{"formula": "SrCu2O2", "sg": "I41/amd", "case": "+3% biaxial strain in the (001) plane, other dimensions held", "xc": "DFT (PBE)", "average in-plane normal stress (+ tensile, − compressive) [GPa]": 3.415}
{"formula": "monoclinic WMoS₂Se₂", "sg": "Pm", "case": "ε_biax = -1.5% in the (001) plane", "xc": "r2SCAN+D3(BJ)", "longest W bond length in the first coordination shell [Å]": 2.517, "lattice strain Δd/d0 of the (001) planes [%]": 0.850}
{"formula": "Na3Fe3NiO8", "sg": "R-3m", "xc": "CHGNet 0.3.0 (machine-learned potential)", "lowest zone-center optical phonon frequency (negative if imaginary) [cm^-1]": 66.86}
{"formula": "PtNiGa2", "sg": "P4/mmm", "case": "-1.2% biaxial strain in the (001) plane", "xc": "DFT (PBEsol)", "electronic density of states near the Fermi level (within about 0.2 eV) [states/eV per atom]": 0.457, "elastic strain energy [meV atom⁻¹]": 0.384, "average in-plane normal stress (+ tensile, − compressive) [GPa]": -0.322}
{"formula": "monoclinic ordered PbSe₀.₄Te₀.₆", "sg": "C2/m", "case": "ε_biax = -1% in the (001) plane", "xc": "DFT-LDA", "elastic strain energy [meV atom⁻¹]": 2.131, "average in-plane normal stress (+ tensile, − compressive) [GPa]": -1.156}
{"formula": "Ge8SSe4Te3", "sg": "Pm", "case": "+4.5% uniaxial strain along [010]", "xc": "rev-vdW-DF2", "cell length a [Å]": 8.305, "lattice parameter b [Å]": 4.209, "unit-cell edge length c [Å]": 11.60, "calculated density [g/cc]": 5.372, "mean nearest-neighbour distance [Å]": 2.610, "shortest bond length from Ge to its first coordination sphere [Å]": 2.402}
{"formula": "orthorhombic CuSeO₄", "sg": "Cmcm", "xc": "DFT (PBE)", "remark": "without LO-TO splitting", "highest Γ-point phonon frequency [cm^-1]": 798}
{"formula": "trigonal HfTiNbN₃", "sg": "P-3m1", "xc": "DFT-LDA", "electronic density of states near the Fermi level (within about 0.4 eV) [states/eV per atom]": 0.401}